First-principles data

HSEsol predicts that PbScPCl2 (No. 187) has a theoretical minimum direct energy gap of 1.627 eV.
PBEsol gives Ni4GeSi3 (R3) an average volume per atom of 11.5 Å³ per atom.
PBE gives Bi2O2Te (I4/mmm) (on the lattice of Bi2O2Se) a c44 of 48.01 GPa.
PBE gives TiN (titanium mononitride) (No. 225) (in the unit cell of HfN) a density of states N(E) averaged over approximately EF ± 0.2 eV of 0.532 states/eV per atom and an average Fermi velocity of 5.896 10⁵ m/s.